Calculated properties

rev-vdW-DF2 gives subsurface interstitial O under the Al-terminated γ-TiAl(110) surface (indices of the four-atom cell, the most weakly bound atom of an adsorbed layer of 4.4 O atoms/nm² (3 per cell), with the others left on the surface, most stable site up to 2.15 Å deep) a height of O above the clean surface's top atoms of -2.68 Å, a distance from O to the nearest Al of 1.83 Å, a distance from O to the nearest Ti of 2.03 Å, a distance from O to the nearest other O of the layer of 4.03 Å and a Bader charge of O of -1.57 e.
rev-vdW-DF2 gives the transition state for diffusion of O into the Al/Co-terminated CoAl(110) surface (the most weakly bound atom of an adsorbed layer of 10.3 O atoms/nm² (7 per cell), with the others left on the surface, between its most stable site up to 2.15 Å deep and that 2.15 to 4.3 Å deep) a height of O above the clean surface's top atoms of -1.90 Å, a distance from O to the nearest Co of 1.81 Å, a distance from O to the nearest Al of 1.87 Å, a distance from O to the nearest other O of the layer of 3.41 Å and a Bader charge of O of -1.46 e.
rev-vdW-DF2 gives O/NiSi(111) (Ni–Si-terminated surface) (axes b < a < c, the most weakly bound atom of an adsorbed layer of 5.2 O atoms/nm² (4 per cell), with the others left on the surface, most stable site) (remark: the layer reconstructs the surface, and other reconstructions may be lower) a height of O above the clean surface's top atoms of 0.67 Å, a distance from O to the nearest Si of 1.63 Å, a distance from O to the nearest Ni of 1.90 Å, a distance from O to the nearest other O of the layer of 2.63 Å and a Bader charge of O of -1.32 e.
rev-vdW-DF2 gives the O_Pt defect 4.6 Å below the Pt(111) surface (off-site relaxation of O) a height of O above the clean surface's top atoms of -4.10 Å, a displacement of O from the lattice site of 1.30 Å, a distance from O to the nearest Pt of 2.00 Å, a Bader charge of O of -0.67 e and a largest displacement of a host atom of 0.27 Å.
rev-vdW-DF2 gives Si/Ti-terminated TiSi(210) with one outermost Si atom replaced by O (axes b < c < a) a height of O above the clean surface's top atoms of -0.37 Å, a displacement of O from the lattice site of 0.76 Å, a distance from O to the nearest Ti of 1.92 Å, a Bader charge of O of -1.26 e and a largest displacement of a host atom of 0.33 Å.
rev-vdW-DF2 gives the O_Ti defect 2.2 Å below the Ti(0001) surface (off-site relaxation of O) (remark: magnetic, but relaxed without spin; a whole plane shifted sideways, so it may depend on the slab's size; metastable, as a structure with a displaced host atom lies over 1 eV lower) a height of O above the clean surface's top atoms of -1.31 Å, a displacement of O from the lattice site of 1.24 Å, a distance from O to the nearest Ti of 2.01 Å, a Bader charge of O of -1.38 e and a largest displacement of a host atom of 0.78 Å.
rev-vdW-DF2 gives the saddle-point configuration for an inward O hop at the (Al,Sc)-terminated Al3Sc(111) surface (weakest-bound O_ads of 9 per cell (10.3 atoms nm⁻²), between its minimum-energy sites on the surface and in the first 2.15 Å below, coadsorbates staying on the surface) (remark: the layer reconstructs the surface, and other reconstructions may be lower) a height of O above the clean surface's top atoms of -0.76 Å, a distance from O to the nearest Al of 1.84 Å, a distance from O to the nearest Sc of 2.14 Å, a distance from O to the nearest other O of the layer of 2.50 Å and a Bader charge of O of -1.69 e.
rev-vdW-DF2 gives subsurface O_i in Ir(111) (adsorbate density 5.2 O nm⁻² (3/cell), lowest-energy subsurface position of the weakest-bound atom for depths down to 2.15 Å, remaining adsorbates on the surface) a height of O above the clean surface's top atoms of -0.36 Å, a distance from O to the nearest Ir of 1.91 Å, a distance from O to the nearest other O of the layer of 2.54 Å and a Bader charge of O of -0.86 e.